Simulation summary

ZrCuAl(10-10) slab (P-62m), 17.0 Å film | r2SCAN | work function 3.56 eV
Ge3S2I2 (C2/m) | r2SCAN+rVV10 | hole mass (harmonic mean over directions) 0.163 m_e
LaSc2In3(110) slab (P4/mmm), 10.2 Å film | optB88-vdW | density of states within about 0.2 eV of the Fermi level 0.848 states/eV per atom
PtAgBi2(10-10) slab (P-3m1), 3.8 Å film | BLYP | density of states within about 0.2 eV of the Fermi level 0.286 states/eV per atom
Fe8Si(101) slab (I4/mmm), 9.3 Å film | r2SCAN | spin polarisation near the Fermi level -44.22 % | largest spin moment on one atom 3.045 μB
ReOF2, Mn on the Re site in a sheet, 1 in 8 | PBEsol (remark: doubtful: the moment doesn't fit the electron count, so bands are partly filled on this k-mesh) | net spin moment of the cell 1.333 μB | largest spin moment on one atom 1.857 μB
TeAsCl (P63mc), sheet, 2 layers | mBEEF | hole mass (harmonic mean over directions) 0.891 m_e
Mg3Y2Cu (R-3m), Co on the Cu site, 1 in 4 | WC | density of states within about 0.4 eV of the Fermi level 0.981 states/eV per atom
Pt4NiGa(100) slab (Cmmm), 7.8 Å film | PBEsol+SOC | density of states within about 0.2 eV of the Fermi level 1.035 states/eV per atom | largest spin moment on one atom 0.429 μB | largest orbital moment on one atom, in size 0.043 μB
CaNi2Cu4 (I4/mmm) | PBEsol | density of states within about 0.2 eV of the Fermi level 0.569 states/eV per atom
Ta2Rh3(010) slab (Fdd2), 13.1 Å film | PBEsol | work function 4.58 eV
Cr6GaGe (Pm-3) | PBEsol | density of states within about 0.4 eV of the Fermi level 0.707 states/eV per atom